First-principles data

orthorhombic InSSbTe₂ (Imm2, No. 44) / OFR2 / DOS near E_F (about ±0.2 eV) 0.479 states/eV per atom
tetragonal Mo₈V (I4/mmm, No. 139), biaxially strained by +2.4% in the (001) plane, cell otherwise fixed / HSE06 / DOS near E_F (about ±0.2 eV) 0.432 states/eV per atom
Co3Pt (P-6m2) / PBEsol / DOS near E_F (about ±0.2 eV) 0.923 states/eV per atom / Fermi velocity averaged over the Fermi surface 3.344 10⁵ m/s / spin polarization near the Fermi level -63.56 % / largest on-site spin moment 1.740 μ_B / MAE (positive for easy axis) 0.241 meV/atom / K_MCA (> 0 for an easy axis) 3.252 MJ/m³; vs measured: Co3Pt (phase not stated): magnetic anisotropy constant 2 MJ/m³ (chemically ordered)
tetragonal BaMgP₂Zn₅ (P4/mmm, No. 123) / optPBE-vdW (remark: doubtful) / DOS near E_F (about ±0.2 eV) 0.324 states/eV per atom